Computed values

NbAl4 in I4/m was studied in HSE (remark: without LO-TO splitting), where its highest zone-center phonon frequency equals 337 cm-1.